Compound	Space group	experiment	Method	Result
Na6MgBr8	Fm-3m, cubic	-	r2SCAN+rVV10	energy above the convex hull 4 meV/atom; cohesive energy 3.14 eV atom⁻¹; density 3.31 g/cc
TlCaMnBr6	P-3, trigonal	-	r2SCAN+U+rVV10	nearest-neighbour Mn–Br distance 2.57 angstrom; nearest-neighbour Ca–Br distance 2.81 angstrom; nearest-neighbour Tl–Br distance 2.82 angstrom
CaHfSi2O7	C2, monoclinic	-	DFT (r2SCAN)	hole effective mass at 4° from [10−1] 2.5 m₀; b-axis hole mass mh,b 4.5 m₀; hole effective mass at 25° from [101] 5.2 m₀
Fr3CrF6	Fm-3m, cubic	-	hybrid DFT (HSE06)	computed smallest direct band-gap energy Eg,dir 5.60 eV; computed band gap with SOC 5.58 eV
Ca2AuZn3	Cm	-	DFT (r2SCAN)	average volume per atom 21 Å³ per atom
CaIn2SnTe4	P2/m, monoclinic	-	r2SCAN+rVV10	⟨q_Bader⟩(Ca) 1.44 e; ⟨q_Bader⟩(In) 0.71 e; ⟨q_Bader⟩(Sn) 0.66 e; ⟨q_Bader⟩(Te) -0.88 e
lithium thioindate (LiInS2)	Pna2_1, orthorhombic	density 3.44 g/cm³ (single crystal, annealed, rose-coloured)	DFT (r2SCAN)	modulus of elasticity in shear 17.7 GPa; elastic modulus 46.2 GPa; Poisson's ratio 0.31; density 3.37 g/cc; bulk modulus 39.6 GPa; universal anisotropy factor AU 0.15
CaLa2Au8	C2/m, monoclinic	-	hybrid DFT (HSE06)	computed bandgap energy 0.0 eV
Sc6AuAs2Se3	C2/m, monoclinic	-	DFT (r2SCAN)	bulk resistivity times mean free path along the axis where the product is largest 51.0 ×10⁻¹⁶ Ω m²
SrCuBi	P-6m2, hexagonal	-	r2SCAN+rVV10	N(EF) including spin-orbit coupling 0.23 per eV per atom
L12 LuAl3	-	-	DFT (r2SCAN)	ΔHf -0.4 eV atom⁻¹
Ba2PbTe3	Immm, orthorhombic	-	r2SCAN+rVV10	ΔHf -1.5 eV atom⁻¹